Calculated properties

| Compound | Symmetry | Case | Functional | Remark | Result |
|---|---|---|---|---|---|
| bixbyite yttria | - | fluorine substituting for oxygen (F_O), net spin 0 μB at charge +1 and 1 μB at charge 0 | DD-r2SCAN | such values missed their lab check | vertical photoionization energy for electron emission from charge state 0 2.45 eV |
| Ge4SeS3 | P-1 | ruthenium in an interstitial position (Ru_i), an ordered alloy | r2SCAN+rVV10 with HSE06 band edges | a lower state may be missing; less sure for a partly filled d or f shell; a charge may not be stable | trap level E_t − E_v (+2/+1) 0.59 eV; trap depth E_c − E_t (+2/+1) 1.02 eV; trap level E_t − E_v (+1/0) 0.76 eV; trap depth E_c − E_t (+1/0) 0.86 eV; trap level E_t − E_v (0/-1) 0.83 eV; trap depth E_c − E_t (0/-1) 0.79 eV |
| a free-standing (101) film of 6 cation layers cut from tetragonal (P42/nmc) Hf0.5Zr0.5O2 | - | indexed on a 3.6 × 3.6 × 5.2 Å cell, Hf and Zr in alternate planes, bare, doped with 1 N for O and 1 F for O per 45 Å² cell, dopants in the middle layers | one-shot HSE06 on r2SCAN+rVV10 orbitals and geometries | not checked against measurements; the doped film is only metastable; the k-mesh can miss a band edge | IE (higher-E_vac face) 7.85 eV; ionization potential (IP) at the face with the lower vacuum level 7.69 eV; χ (face with higher E_vac) 2.31 eV; electron affinity (E_vac − E_C), lower-E_vac surface 2.15 eV; computed band gap (counting any surface states) 5.54 eV |
| w-aluminum nitride | - | boron substituting for aluminum neighboring magnesium substituting for aluminum (B_Al–Mg_Al), charge +1, spin 1, about Cs symmetry, nucleus: Al with 4 N at 1.86 to 1.90 Å, 1.9 Å from the atom with the most spin, mean of 2 alike | HSE06 | the isotropic part lacks core polarization | a_iso(²⁷Al) -13.6 MHz; ²⁷Al anisotropic hyperfine constant b (A∥ = a + 2b) 0.69 MHz |
| individual Au adatom on Cu(100) at +1.5% (tensile) in-plane biaxial strain | - | - | r2SCAN+rVV10 | not checked against measurements | lowest hopping diffusion barrier 0.636 eV; E_exch, barrier for swapping with a top-layer atom 0.793 eV |
| dmbd release from adsorbed Ru(dmbd)(CO)3, Ru(dmbd)(CO)3* → Ru(CO)3* + dmbd*, on Ru(0001) at a CO precoverage of 7.5 nm⁻² | - | 1.59 nm² cell, dmbd: 2,3-dimethylbutadiene | harmonic transition-state theory on rev-vdW-DF2 | this method missed its lab check on clean surfaces' barriers; DFT didn't follow the whole path; an earlier saddle may be higher; may be too fast, as any rise to the separated fragments isn't counted | log10(k_1/s⁻¹), forward step, T = 200 °C -10.9; log10(k_1/s⁻¹), forward step, T = 300 °C -6.9; log10(k_1/s⁻¹), forward step, T = 400 °C -4.1; decadic logarithm of the reactive sticking coefficient at 300 °C in the absence of blocking by the layer -0.1 |
| SiH3SiHSiH3 on Si-terminated tetragonal MoSi2(112) with 6.5 preadsorbed Br atoms per nm² | - | 1.24 nm² cell | RPBE//rev-vdW-DF2 | the same calculation in rev-vdW-DF2 missed its lab check on clean surfaces; the surface itself rearranges; the layer rearranges into a higher form than its reference, and a lower one may exist; the layer has a lower arrangement that the search missed | formation energy relative to SiH4(g) and H2(g) 1.52 eV; E_ads − E_ads(clean surface), positive if weaker 1.79 eV |
| Al diffusion along the coherent interface of Cu(111) with two sheets of h-BN | - | matched at 1:1 surface cells, rotated by 0°, BN strained by 0.7% and 0.7% | RPBE+D4 | the same calculation in r2SCAN missed its lab check; an idealized interface | segregation energy referenced to the solute's lowest-energy site in bulk Cu (negative values favor segregation) -0.10 eV |
| the reaction CHCHCCHCH* → CHCHCCHC* + H* on Ir(100) | - | - | harmonic transition-state theory on r2SCAN+rVV10//rev-vdW-DF2 | the same calculation in rev-vdW-DF2 missed its lab check on barriers | log10(k_1/s⁻¹), forward step, T = 200 °C 1.7; log10(k_1/s⁻¹), forward step, T = 300 °C 3.8; log10(k_1/s⁻¹), forward step, T = 400 °C 5.2; log₁₀(k_−1/s⁻¹), reverse step, per site with θ = 1 for each reacting adsorbate, T = 300 °C 5.7 |
| (0001)-oriented wurtzite Zn0.67Mg0.33O between short-circuited nitrogen-terminated ZrN(111) electrodes | - | 8 cation planes thick, ordered alloy with zigzag chains of the rarer cation, rock-salt ZrN strained to fit the film, abrupt single-domain model, planes counted from the interface that the polarization points away from | r2SCAN+rVV10 | not checked against measurements; an electrode reconstructed | local cation–anion polar displacement normal to the interface at cation plane 7 0.59 Å; local cation–anion polar displacement normal to the interface at cation plane 8 0.61 Å |
| Se-doped AlP (F-43m, 6.25% of P sites substituted, 1.5×10²¹ cm⁻³) | - | periodic array of neutral dopants, at the undoped r2SCAN lattice | r2SCAN | not checked against measurements | average relative change in lattice parameter for an unconstrained cell 0.102 %; relative change in lattice parameter per unit dopant concentration 0.67 Å^3; computed strain-induced band-gap shift (dopant lattice strain only) 0.005 eV |
| Si(001) with an overlayer of Si2N2O | - | added F atom (bonded to 1 Si at 1.57 Å; 3.0 Å into the amorphous Si2N2O from the interface) at a Si dangling bond (backed by two N and one O) with added F (charge 0; 3.2 Å into the amorphous Si2N2O from the interface) in a stack | PBEsol ΔSCF on HSE06 geometries | atoms' shifts narrowly missed their lab check; one small model of the interface | F 1s BE (vs. Si VBM, calibrated to one measured peak) 686.31 eV |
| IGZO | P2/m | tin substituting for indium neighboring tungsten substituting for indium (Sn_In–W_In), with its cations ordered, on the In site with 6 O neighbours at a mean 2.19 Å and the In site with 6 O neighbours at a mean 2.19 Å, net spin 1 μB at charge +3 and 2 μB at charge +2, in a metastable form at charge +3 | DD-r2SCAN | the pair isn't bound at some charges; from an extrapolated curve; such barriers missed their lab check, and real ones can be far lower | ΔE_b for electron capture, q = +3 (classical, from potential energy curves along the configuration coordinate) 0.03 eV; classical hole-capture energy barrier from the crossing of the configuration-coordinate curves, initial charge +2 0.85 eV |
| low quartz (silica) | - | carbon substituting for oxygen neighboring sodium in an interstitial position (C_O–Na_i), in its lowest form at each charge | HSE06 | not checked against measurements | relaxation volume ΔV_rel of the -1 charge state, Fermi energy at the valence band edge 23.8 Å^3; Ω_rel for q = -1 with E_F at the conduction-band minimum 6.9 Å^3; change in formation energy per unit tensile biaxial strain in the (001) plane for charge state -1 with the Fermi level at the valence band maximum -90 meV/%; strain derivative of the defect formation energy for uniaxial stress along [100] (tensile strain positive), charge state -1, E_F at the VBM, minimum over defect orientations -50 meV/%; upper limit over orientations of the formation energy vs. tensile strain slope, uniaxial stress along [100], charge -1, Fermi energy at the valence band edge -33 meV/% |
| copper at the coincidence-lattice interface of iridium (111) with the aluminum-terminated (0001) face of α-phase Al2O3 | - | one solute atom per 0.77 nm², matched at 3:1 surface cells, rotated by 30°, Al2O3 strained by -1.1% and -1.1% | RPBE | the same calculation in r2SCAN missed its lab check; an idealized interface, with no sites tried inside the Al2O3; the cell's two interfaces act on each other across the thin layer | Rice-Wang ΔW_sep per solute, solute retained on the cleaved Ir surface (< 0 embrittling) -0.01 eV |
| wurtzite gallium nitride | - | arsenic substituting for nitrogen neighboring arsenic substituting for nitrogen (As_N–As_N), net spin 1 μB at charge +1 and 0 μB at charge 0 | HSE06 | such energies were too low in their lab check | vertical optical emission energy, conduction band to defect, charge +1 before capture 1.32 eV; vertical photoionization energy for electron emission from charge state 0 2.50 eV; vertical luminescence energy for valence-band hole capture, initial defect charge 0 0.71 eV; vertical valence-band-to-defect transition energy, initial charge +1 1.89 eV |
| reactant complex of the gas-phase protolysis Ru(Me-amd)2(CO)2 + CH3CH(CH3)OH → Ru(CH3CH(CH3)O)(Me-amd)(CO)2 + HMe-amd | - | singlet; HMe-amd: N,N'-dimethylacetamidine, Me-amd: N,N'-dimethylacetamidinate | r2SCAN-D4//ωB97X-D3(BJ) | not checked against measurements | H(298 K) − ΣH(free reactants, 298 K) -32.3 kJ/mol |
| reaction Si3H8* → SiH3SiH2SiH2* + H* on Si-terminated IrSi(011) (axes b < a < c) precovered with 4.4 PF3 per nm² | - | 1.57 nm² cell | r2SCAN+rVV10//rev-vdW-DF2 | not checked against measurements | ΔE of reaction with adsorbates at infinite separation -1.19 eV |
| monoclinic HfO2 | P21/c | W on Hf's site next to interstitial H, net spin 2 μB at charge -1 and 1 μB at charge -2, in a metastable form at charge -2 | r2SCAN | one charge would lose its carrier to a band; such energies were too low in their lab check | vertical photoionization energy for electron emission from charge state -2 0.93 eV |
| zincblende SiGe | - | nickel substituting for silicon (Ni_Si), an ordered alloy, charge +1, spin 1/2, about C3v symmetry, nucleus: Si with 4 Ge at 2.40 to 2.41 Å, 3.91 Å from the atom with the most spin, mean of 3 alike | HSE06 | sensitive to the k-mesh; rough, as it's sensitive to the k-mesh; the isotropic part lacks core polarization | ²⁹Si HFC A_xx (principal value of smallest magnitude) -5.39 MHz; ²⁹Si principal hyperfine coupling constant (intermediate in magnitude) -6.20 MHz; ²⁹Si principal hyperfine coupling constant of largest magnitude -12.3 MHz |
| boron nitride | F-43m | carbon substituting for nitrogen neighboring a boron vacancy defect (C_N–Vac_B), charge -1, spin 1/2, about Cs symmetry, nucleus: B with 4 N at 1.52 to 1.59 Å, 1.52 Å from the atom with the most spin, mean of 2 alike, the higher in isotropic coupling's size of 2 such | HSE06 | in a test radical the isotropic part was over 25% off the all-electron value | isotropic ¹¹B hyperfine coupling constant -12.9 MHz; b(¹¹B) (A∥ = a + 2b) 1.95 MHz |
| reaction Ti(CH3CH(CH3)O)4* → Ti(CH3CH(CH3)O)3(CH3C(CH3)O)* + H* on Si-terminated C54-TiSi2(111) precovered with 17.6 Ti per nm² | - | 1.82 nm² cell | harmonic transition-state theory on optB88-vdW//rev-vdW-DF2 | the same calculation in rev-vdW-DF2 missed its lab check on clean surfaces' barriers; the surface itself rearranges; only an estimate, as no saddle converged; may be too fast, as any rise to the separated fragments isn't counted | reactive sticking coefficient at 300 °C (log10) 0.0 |
| ligand-exchange pathway from RhH2F4 + AlH3 to RhH3F3 + AlH2F in the gas phase | - | - | r2SCAN-D4//ωB97X-D3(BJ) | not checked against measurements; a species has a lower, rearranged form; a species is a high-lying quartet, not what would really form | reaction enthalpy ΔH_r (298 K) -305.7 kJ/mol |
| unmodified silver (111) | - | ordered monolayer of the thiol C11H24OS (R-SH → RS* + ½ H2, R = 11-hydroxyundecyl), 4.63 molecules per nm², 1 per cell | BEEF-vdW on rev-vdW-DF2 geometries | not checked against measurements | work function of the bare surface 4.65 eV |